Calculated properties

Formula & Case & Functional & Remark & Result \\
\hline
bare W(110) & reaction Ru(EtCp)2 → C14H17Ru* + H* (by C-H scission; Ru(EtCp)2 = bis(ethylcyclopentadienyl)ruthenium) at a full inhibitor layer of (dimethylamino)trimethylsilane (bound by SiMe3(NMe2) → SiC5H14N* + ½ H2; 2.0 per nm²), less one molecule per cell,, 1.48 nm² cell & r2SCAN+rVV10 & not checked against measurements; other bonds change too & E$_{TS}$ relative to the separated reactants -3.53 eV; ΔE$_{TS}$ = E$_{TS}$(with inhibitor) − E$_{TS}$(without inhibitor), best site on each surface 0.49 eV; E(adsorbed products) − E(separated reactants) -4.55 eV \\
disordered RuO$_{2}$ layer on Ru(0001), with 3.8 OH per nm² (a model of ruthenium's native oxide) & reaction O-[C3H9Si]* + Hf(NMe2)4 → O-Hf(NMe2)3* + [C3H9Si]NMe2 (Hf(NMe2)4 = tetrakis(dimethylamido)hafnium) at a full inhibitor layer of (dimethylamino)trimethylsilane (bound by SiMe3(NMe2) + H* → SiC3H9* + C2H7N; 2.5 per nm²), supercell area of 1.57 nm² & r2SCAN+rVV10 & not checked against measurements; a structure isn't fully relaxed; from a constrained structure, not a true saddle; one patch of a glass that a learned potential made; the true top may be higher & E$_{TS}$ relative to the separated reactants 1.51 eV; activation energy from the adsorbed state 2.23 eV \\
Mo(110) (clean surface) & reaction Mo(NtBu)2(NMe2)2 → Mo(NtBu)(NMe2)2* + NtBu* (Mo(NtBu)2(NMe2)2 = bis(tert-butylimido)bis(dimethylamido)molybdenum) at a full inhibitor layer of butanethiol (bound by BuSH → C4H9S* + ½ H2; 5.9 per nm²), less one molecule per cell,, supercell area of 1.54 nm² & r2SCAN+rVV10 & not checked against measurements; a surface atom is drawn up, over an unknown barrier; from a constrained structure, not a true saddle; its electronic state is in doubt & E$_{TS}$ relative to the separated reactants 5.89 eV; activation energy from the adsorbed state 6.60 eV; ΔE$_{TS}$ = E$_{TS}$(with inhibitor) − E$_{TS}$(without inhibitor), best site on each surface 10.72 eV \\
amorphous SiO$_{2}$ with 4.1 OH/nm² & reaction O-H* + Ru(tmm)(CO)3 → O-Ru(CO)3(tmm·H)* (Ru(tmm)(CO)3 = tricarbonyl(trimethylenemethane)ruthenium) at a full inhibitor layer of butyl(dimethylamino)dimethylsilane (bound by SiMe2(nBu)(NMe2) + H* → SiC6H15* + C2H7N; 2.1 per nm²), supercell area of 1.45 nm² & r2SCAN+rVV10 & not checked against measurements; from a constrained structure, not a true saddle; one patch of a glass that a learned potential made; the slab has a lower form & E$_{TS}$ relative to the separated reactants 1.11 eV; activation energy from the adsorbed state 1.53 eV; ΔE$_{TS}$ = E$_{TS}$(with inhibitor) − E$_{TS}$(without inhibitor), best site on each surface 0.95 eV \\
β-Si3N4(0001) with 6.0 OH and 6.0 NH per nm², carrying the product of Ru(dmbd)(CO)3 → Ru(dmbd)(CO)2* + CO & reaction Ru(dmbd)(CO)2* + H2 → Ru(dmbd)(CO)(H2)* + CO, supercell area of 1.50 nm² & HSE06-D3(BJ)//r2SCAN+rVV10 & not checked against measurements; the reference surface relaxed to a lower form; the slab has a lower form & E$_{TS}$ relative to the separated reactants 1.51 eV; maximum activation energy from any minimum along the reaction path 1.78 eV; E(adsorbed products) − E(separated reactants) 1.20 eV; overall energy change of reaction from isolated reactants to isolated products 1.27 eV; reaction energy for desorption of the gaseous product 0.07 eV \\
amorphous HfO$_{2}$ with 6.7 OH/nm² & reaction O-H* + Hf(NMe2)4 → O-Hf(NMe2)3* + HNMe2 (Hf(NMe2)4 = tetrakis(dimethylamido)hafnium) at a full inhibitor layer of butylamine (bound by BuNH2 + OH* → C4H10N* + H2O; 4.2 per nm²), supercell area of 1.19 nm² & r2SCAN+rVV10 & not checked against measurements; a surface atom is drawn up, over an unknown barrier; an unconfirmed saddle; one patch of a glass that a learned potential made & E$_{TS}$ relative to the separated reactants 1.65 eV; activation energy from the adsorbed state 2.39 eV; ΔE$_{TS}$ = E$_{TS}$(with inhibitor) − E$_{TS}$(without inhibitor), best site on each surface 3.70 eV \\
bare TiN(100) & reaction [C5H4N]* + Mo(NtBu)2(NMe2)2 → NMe2* + [C5H4N]Mo(NtBu)2(NMe2)* (Mo(NtBu)2(NMe2)2 = bis(tert-butylimido)bis(dimethylamido)molybdenum) at a full inhibitor layer of pyridine (bound by pyridine → C5H4N* + ½ H2; 4.5 per nm²), 1.78 nm² cell & rev-vdW-DF2//r2SCAN+rVV10 & not checked against measurements; from a constrained structure, not a true saddle & E$_{TS}$ relative to the separated reactants 4.85 eV; activation energy from the adsorbed state 5.45 eV \\
Pt(111) (clean surface) & reaction Hf(NMe2)4 → C8H23HfN4* + H* (by C-H scission; Hf(NMe2)4 = tetrakis(dimethylamido)hafnium) at a full inhibitor layer of trimethoxy(propyl)silane (bound by Si(nPr)(OMe)3 → SiC6H15O3* + ½ H2; 1.8 per nm²), supercell area of 1.67 nm² & optB88-vdW//r2SCAN+rVV10 & not checked against measurements & E$_{TS}$ relative to the separated reactants -0.37 eV; activation energy from the adsorbed state 0.63 eV; ΔE$_{TS}$ = E$_{TS}$(with inhibitor) − E$_{TS}$(without inhibitor), best site on each surface 2.54 eV; E(adsorbed products) − E(separated reactants) -1.44 eV \\
Ru(0001) (clean surface) & reaction Hf(NMe2)4 → Hf(NMe2)3* + NMe2* (Hf(NMe2)4 = tetrakis(dimethylamido)hafnium) at a full inhibitor layer of trimethoxy(propyl)silane (bound by Si(nPr)(OMe)3 → SiC6H15O3* + ½ H2; 1.9 per nm²), supercell area of 1.57 nm² & r2SCAN+rVV10 & not checked against measurements; from a constrained structure, not a true saddle & E$_{TS}$ relative to the separated reactants 1.89 eV; activation energy from the adsorbed state 2.68 eV; ΔE$_{TS}$ = E$_{TS}$(with inhibitor) − E$_{TS}$(without inhibitor), best site on each surface 5.08 eV \\
Cu(111) (clean surface) & reaction [C8H20NSi]* + HfCl4 → Cl* + [C8H20NSi]HfCl3* at a full inhibitor layer of butyl(dimethylamino)dimethylsilane (bound by SiMe2(nBu)(NMe2) → SiC8H20N* + ½ H2; 1.3 per nm²), supercell area of 1.48 nm² & r2SCAN+rVV10 & not checked against measurements & E$_{TS}$ relative to the separated reactants 0.54 eV; activation energy from the adsorbed state 1.11 eV; E(adsorbed products) − E(separated reactants) 0.28 eV \\
amorphous Al$_{2}$O$_{3}$ with 7.2 OH/nm² & reaction O-H* + Hf(NMe2)4 → O-Hf(NMe2)3* + HNMe2 (Hf(NMe2)4 = tetrakis(dimethylamido)hafnium) at a full inhibitor layer of butylphosphonic acid (bound by BuPO3H2 + OH* → PC4H10O3* + H2O; 5.4 per nm²), less one molecule per cell,, supercell area of 1.11 nm² & ωB97M-V//r2SCAN+rVV10 & not checked against measurements; from a constrained structure, not a true saddle; one patch of a glass that a learned potential made; the reference layer relaxed to a lower form; the slab has a lower form & E$_{TS}$ relative to the separated reactants 4.32 eV; activation energy from the adsorbed state 5.38 eV \\
Hf$_{2}$Si$_{2}$O$_{5}$N$_{2}$ (amorphous) & reaction Hf-O + H2O → Hf-OH + H-O of one molecule with one Hf-O bond, one site picked for a low-lying product, d(Hf–O) = 1.96 Å, ∠Hf–O–Hf = 147°, attacked Hf bound to 6 O, leaving O to 2 Hf & PBE0-D3(BJ) on r2SCAN+rVV10 geometries & barely checked against measurements; a learned potential made the glass; other bonds change too; probably about 0.2 eV too low, to judge by coupled cluster on molecules; the search is unsure in glasses with a metal; the attacked bond doesn't fully break & saddle-point energy (isolated molecule + pristine glass taken as zero) -0.65 eV; reaction barrier measured from the molecule's most stable state beside the bond 1.02 eV \\
borophosphosilicate glass with three B and two P to 14 Si (modelled as Si28B6P4O75) & reaction B-O + NH3 → B-NH2 + H-O of one molecule with one B-O bond, at one 1.36 Å bond picked as typical, with the attacked B bonded to 3 O, and the leaving O to 1 B and 1 Si at an angle of 127° to the bond & r2SCAN+rVV10 & barely checked against measurements; the glass is a bond-switching model; probably about 0.2 eV too low, to judge by coupled cluster on molecules & saddle-point energy (isolated molecule + pristine glass taken as zero) 0.97 eV; reaction barrier measured from the molecule's most stable state beside the bond 1.77 eV \\
OSG (SiCOH) with two methyl groups per three Si atoms (modeled as Si$_{27}$C$_{18}$O$_{45}$H$_{54}$) & reaction Si-O + CH3OH → Si-OCH3 + H-O of one molecule with one Si-O bond, attack at the Si of one SiO3C1 unit, 1.62 Å bond taken as typical, leaving O shared by 2 Si with a bridging angle of 150° & r2SCAN on r2SCAN+rVV10 geometries & barely checked against measurements; the glass is a bond-switching model; probably about 0.2 eV too low, to judge by coupled cluster on molecules & saddle-point energy (isolated molecule + pristine glass taken as zero) 1.59 eV; reaction barrier measured from the molecule's most stable state beside the bond 1.72 eV \\
amorphous Ta2O5 with 4.7 OH per nm² & reaction O-H* + HfCl4 → O-HfCl3* + HCl at a full inhibitor layer of (dimethylamino)trimethylsilane (bound by SiMe3(NMe2) + H* → SiC3H9* + C2H7N; 3.9 per nm²), 1.27 nm² cell & HSE06-D3(BJ)//r2SCAN+rVV10 & not checked against measurements; a higher saddle may lie on the way; an unconfirmed saddle; one patch of a glass that a learned potential made; the slab has a lower form & E$_{TS}$ relative to the separated reactants 2.44 eV; activation energy from the adsorbed state 3.01 eV; ΔE$_{TS}$ = E$_{TS}$(with inhibitor) − E$_{TS}$(without inhibitor), best site on each surface 4.00 eV \\
InGaZnO$_{4}$ (amorphous) & reaction In-O + H2O → In-OH + H-O of one molecule with one In-O bond, at one 2.09 Å bond picked as typical, with the attacked In bonded to 5 O, and the leaving O to 1 Ga, 1 Zn and 1 In at angles of 102° and 137° to the bond & rev-vdW-DF2 on r2SCAN+rVV10 geometries & barely checked against measurements; a learned potential made the glass; other bonds change too; probably about 0.2 eV too low, to judge by coupled cluster on molecules; the search is unsure in glasses with a metal; the attacked bond doesn't fully break & saddle-point energy (isolated molecule + pristine glass taken as zero) 1.34 eV \\
amorphous MoO$_{3}$ with 4.1 OH/nm² (model of the native oxide on Mo) & reaction MoCl5 → MoCl4* + Cl* at a full inhibitor layer of 3-hexyne (bound by hexyne + H* → C6H11*; 2.7 per nm²), less one molecule per cell,, supercell area of 1.46 nm² & HSE06-D3(BJ)//r2SCAN+rVV10 & not checked against measurements; its electronic state is in doubt; one patch of a glass that a learned potential made; the top may be a constrained point on the way into the layer & E$_{TS}$ relative to the separated reactants -0.28 eV; activation energy from the adsorbed state 0.26 eV; ΔE$_{TS}$ = E$_{TS}$(with inhibitor) − E$_{TS}$(without inhibitor), best site on each surface 0.15 eV \\
a-SiOCN containing 11 at.% H (Si$_{40}$O$_{40}$N$_{18}$C$_{10}$H$_{14}$ cell) & reaction Si-O + H2 → Si-H + H-O of one molecule with one Si-O bond, attack at the Si of one SiO3N1 unit, 1.62 Å bond taken as typical, leaving O shared by 2 Si with a bridging angle of 120° & r2SCAN+rVV10 & barely checked against measurements; the glass is a bond-switching model; probably about 0.2 eV too low, to judge by coupled cluster on molecules; the attacked bond doesn't fully break & saddle-point energy (isolated molecule + pristine glass taken as zero) 2.78 eV; reaction barrier measured from the molecule's most stable state beside the bond 2.87 eV \\
hydroxylated monoclinic ZrO$_{2}$($\bar{1}$11) facet bearing 4.5 bridging OH groups per square nanometer & reaction O-H* + MoOF4 → O-MoF4(OH)*, supercell area of 1.33 nm² & HSE06-D3(BJ)//r2SCAN+rVV10 & r2SCAN+rVV10 missed its lab check on barriers; other bonds change too & E$_{TS}$ relative to the separated reactants -1.45 eV \\
dimerized Si(100)-(2×1) surface saturated with one H atom per dimer atom & reaction [C4H9O3P]H* + Ru(EtCp)2 → [C4H9O3P]Ru(EtCp)* + EtCpH (Ru(EtCp)2 = bis(ethylcyclopentadienyl)ruthenium) at a full inhibitor layer of butylphosphonic acid (bound by BuPO3H2 + H* → PC4H10O3* + H2; 5.1 per nm²), supercell area of 1.18 nm² & rev-vdW-DF2//r2SCAN+rVV10 & not checked against measurements; from a constrained structure, not a true saddle & E$_{TS}$ relative to the separated reactants 6.26 eV; activation energy from the adsorbed state 6.82 eV \\